Calculated properties

Crystal; Space group; System; Functional; Remark; Calculated band gap [eV]; measured
Pt4AgPdPb2; I4/mmm; -; DFT (PBEsol); -; 0.00; -
C2H6IP; Pbca; -; DD-PBE0+SOC; -; 5.18; -
MgCdS2; Amm2; -; hybrid DFT (HSE06); -; 2.90; -
Ba2Y2O5; P2_1/c; on the lattice of Ba2Bi2O5; DFT (r2SCAN); doubtful: a control may not isolate what it is meant to, or may not be quite as described; 3.71; -
RuZr5N5; C2/m; +1.5% uniaxial strain along [100]; DFT (r2SCAN); -; 0.00; -
Mn6S4SeTe; Cm; +1.5% uniaxial strain along [001], other dimensions held; hybrid DFT (HSE06); not the ground state; 1.32; -
Co4PdRu3; P-6m2; -; PBEsol+SOC; not the ground state; 0.00; -
Ca2RhAlO6; C2/m; -; OFR2; -; 0.00; -
LaMoN2; R-3m; -; DFT (r2SCAN); -; 0.00; -
Rb2Hg3Ti2S8; P-1; -; DSH; -; 3.64; -
C2H8ClNOPb; P-1; -; evGW0@PBEsol; -; 4.52; -
TaNb5As6; Amm2; -; optB88-vdW; -; 0.00; -
TaNbZn6; P4/mmm; -; hybrid DFT (HSE06); -; 0.00; -
Hf3GaC; Pm-3m; -; hybrid DFT (HSE06); -; 0.00; -
fluorine (F); Fmmm; at 2 GPa; r²SCAN+D3(BJ); -; 2.65; -
Hf3InP; Cmcm; -; HISS; -; 0.00; -
Sr3Mg2As4; C2/m; -; vdW-DF3-opt1; -; 0.00; -
CoPtNi2Si4; I4mm; I4mm order with 20% unlike pairs; SG4; -; 0.00; -
Pb2KCuS2F2; P-4m2; -; hybrid DFT (HSE06); -; 2.37; -
cotunnite (lead chloride); Pnma; +2.25% shear strain between [010] and [100]; GW (G₀W₀@HSE06); -; 5.65; unstrained PbCl2 (orthorhombic, Pnma): band gap = 4.86 eV (5 K, from n=1 and n=2 excitons, assumed hydrogenic, exciton series)
Ti3Ru; Fm-3m; at 2.5 GPa; AM05; -; 0.00; -
MgTe; Fm-3m; +0.5% uniaxial strain along [001]; hybrid DFT (HSE06); -; 1.01; unstrained MgTe (phase not stated): band gap = 3.6 eV
NaCuCdS2; P3m1; at 1.5 GPa; DFT (r2SCAN); -; 0.52; -
Sn4ZrSTe9; Cm; -; DFT (LDA); -; 0.00; -
C6H6F8O6; C2/c; at 4 GPa; HSE06+D3(BJ); -; 6.46; -
GaIn2N3; Imm2; -; B3LYP; -; 1.40; -
Al2B4As3PSb2; Cm; +3% uniaxial strain along [010]; hybrid DFT (HSE06); -; 0.95; -
LaZnAl; P6_3mc; +2.25% shear strain between [11-20] and [1-100]; DFT (PBEsol); -; 0.00; -
MgSO; Imm2; -; GW (G₀W₀@r²SCAN); -; 2.64; -
TaWSSe3; P-3m1; at 8 GPa; SCAN+rVV10; -; 0.00; -
V2GaC; P63/mmc; +1% biaxial strain in the (0001) plane; r²SCAN+D3(BJ)-ATM+SOC; -; 0.00; -
BiGa2FeO6; R3; -; DFT (r2SCAN); "not the ground state; doubtful: two programs disagree under PBEsol"; 1.38; -